1. monoclinic Au2RuO6 (space group #14): r²SCAN+rVV10 formation energy -0.45 eV/atom